DFT results

crystal & symmetry & method & volume [Å³ per atom] \\
\hline
Nb2Mn3Al & P63/mmc & PET-OMat-S (machine-learned potential) & 13.8 \\
Nb6ZrV2Cr3 & Cmmm & r2SCAN & 15.9 \\